Formula	Space group	System	Method	Result
monoclinic FePtGe₂	P2₁, monoclinic	-	PET-OMat-S (machine-learned potential)	Hill-averaged shear modulus GH 39.65 GPa; Young's modulus E in the Hill approximation 106.8 GPa
orthorhombic W₂CrO₉	Cmmm, orthorhombic	-	PET-OMat-S (machine-learned potential)	Hill-averaged shear modulus GH 86.00 GPa; Young's modulus E in the Hill approximation 208.8 GPa; Poisson's ratio (Hill) 0.214; longitudinal acoustic velocity (polycrystalline average) 6.762 km/s; transverse wave speed cT in a polycrystalline solid 4.080 km/s; θD from elastic constants 543.4 K
tetragonal Pb₂SnNb₃O₉	P4/mmm, tetragonal	-	MACE-MPA-0 (machine-learned potential)	Hill-averaged shear modulus GH 47.73 GPa; Young's modulus E in the Hill approximation 131.9 GPa; C11 281.4 GPa; C12 135.0 GPa; C13 138.3 GPa; C33 281.8 GPa
monoclinic FeNi₇	C2/m, monoclinic	-	EAM (force field)	Hill-averaged shear modulus GH 78.18 GPa; Young's modulus E in the Hill approximation 203.4 GPa
trigonal Hf₃V₃Al₆C₁₀	P3̄m1, trigonal	-	SevenNet-l3i5 (machine-learned potential)	Hill-averaged shear modulus GH 122.2 GPa; Young's modulus E in the Hill approximation 304.3 GPa; C11 359.6 GPa; C12 136.3 GPa; C13 110.8 GPa; C33 353.4 GPa
InAlPSb	Pmm2	-	LDA	Hill-averaged shear modulus GH 31.74 GPa; Young's modulus E in the Hill approximation 81.51 GPa; Poisson's ratio (Hill) 0.284; empirically predicted hardness HV 4.793 GPa; longitudinal acoustic velocity (polycrystalline average) 4.757 km/s
rhombohedral ScGaMgO₄	R3m, rhombohedral	-	SevenNet-0 (machine-learned potential)	Hill-averaged shear modulus GH 60.53 GPa; Young's modulus E in the Hill approximation 159.9 GPa; C11 233.2 GPa; C12 118.5 GPa; C13 105.8 GPa; C33 217.0 GPa
L12 AuPd₃	-	-	PET-OMAD-S (machine-learned potential)	Hill-averaged shear modulus GH 39.98 GPa; Young's modulus E in the Hill approximation 111.4 GPa; C11 201.1 GPa; C12 158.9 GPa; C44 61.25 GPa
rhombohedral NbMo	R3̄m, rhombohedral	-	MACE-MPA-0 (machine-learned potential)	Hill-averaged shear modulus GH 72.69 GPa; Young's modulus E in the Hill approximation 198.8 GPa; maximum zone-centre vibrational frequency of the computational cell 249.9 1/cm; energy relative to the Cmmm ordering -3.306 meV per atom; Poisson's ratio (Hill) 0.368; longitudinal acoustic velocity (polycrystalline average) 6.101 km/s
B2 W₀.₅Mo₀.₅	Pm3̄m, cubic	started as CsCl type	EAM (force field)	Hill-averaged shear modulus GH 137.4 GPa; Young's modulus E in the Hill approximation 356.9 GPa; C11 488.1 GPa; C12 199.1 GPa; C44 132.9 GPa
orthorhombic ordered Ta₀.₅Nb₀.₅C	Pmm2, orthorhombic	-	PET-OMat-S (machine-learned potential)	Hill-averaged shear modulus GH 101.9 GPa; Young's modulus E in the Hill approximation 271.6 GPa; Poisson's ratio (Hill) 0.332; longitudinal acoustic velocity (polycrystalline average) 6.189 km/s; transverse wave speed cT in a polycrystalline solid 3.103 km/s; θD from elastic constants 456.7 K
cubic ordered Sc₀.₇₅In₀.₂₅N	Pm3̄m, cubic	-	LDA	Hill-averaged shear modulus GH 147.7 GPa; Young's modulus E in the Hill approximation 361.7 GPa; C11 403.7 GPa; C12 125.9 GPa; C44 153.9 GPa